DFT results

Q: What does r2SCAN give for Ca2 O4 Sn1 in Pbam, orthorhombic (on the lattice of Ca2PbO4)?
A: The electron effective mass is 0.37 electron masses.

Task: estimate the r2SCAN+SOC result for ordered In0.6Ga0.4N in R3m, rhombohedral (remark: doubtful: the gap is so narrow that the bands may be inverted).
Answer: electron effective mass 0.04 electron masses